Computed values

ordered Ge1.5Si1.5N4 (P-6), neutral vacant N site (VN) (next to 3 Ge), 28-atom supercell, referenced to the pure elements
functional: GGA-PBEsol
remark: doubtful
defect formation enthalpy ΔHf: 3.13 eV

Al2GaCu2 (P3m1)
functional: PET-OMat-S (machine-learned potential)
ΔHf: -0.13 eV atom⁻¹

PtMn (P4/mmm), (110) surface, 10.1 Å film
functional: GGA-PBEsol
remark: not the ground state
E_surf: 2.08 J/m2

ordered Mg0.5Zn0.5O(11-20) (R3m), 9.7 Å thick film
functional: HSE06@PBE
E_vac − E_VBM: 7.01 eV

Al4CuRu (I422)
functional: r²SCAN
ΔHf: -0.33 eV atom⁻¹

GeSSe, substitutional Ga impurity at the Ge site (GaGe) (next to 2 S and 4 Se) in a sheet, on 1 of 16 sublattice sites
functional: GGA-PBE
a-axis length: 3.511 angstrom
lattice constant b: 6.144 angstrom
out-of-plane distance between the outermost atoms: 3.145 angstrom
avg. dopant–NN distance (6 neighbors): 2.556 angstrom
relative variation of the area per atom: -0.386 %

K2Se3 (Cmc21)
functional: GGA-PBE
theoretical energy band gap: 0.73 eV

3R-copper indium oxide
functional: GGA-PBE
theoretical largest Eg near the Fermi energy: 0.429 eV
theoretical E_gap (HOMO-LUMO): 0.429 eV